Computed values

double perovskite Ba$_{2}$ErSbO$_{6}$
functional: r2SCAN0
remark: 4f moments left out
magnetization M: 0.00 Bohr magnetons per atom

BaW$_{2}$O$_{6}$ (Cmcm)
functional: DFT (r2SCAN)
magnetization M: 0.00 Bohr magnetons per atom

SrFe$_{4}$As$_{12}$ (Im-3)
functional: DFT (r2SCAN)
remark: the magnetic order is undecided
magnetization M: 0.00 Bohr magnetons per atom

Sc2RuAl3 (P63/mmc)
functional: r2SCAN+rVV10
remark: the magnetic order is undecided
magnetization M: 0.07 Bohr magnetons per atom

TaNi$_{5}$Zn$_{2}$ (P4/mmm)
functional: DFT (r2SCAN)
magnetization M: 0.00 Bohr magnetons per atom

HgIn$_{2}$O$_{4}$ (Fd-3m)
functional: hybrid DFT (HSE06)
magnetization M: 0.00 Bohr magnetons per atom

beta-GaAlO$_{3}$
functional: hybrid DFT (HSE06)
magnetization M: 0.00 Bohr magnetons per atom

CuScSnS$_{3}$ (Pnma)
functional: hybrid DFT (HSE06)
magnetization M: 0.00 Bohr magnetons per atom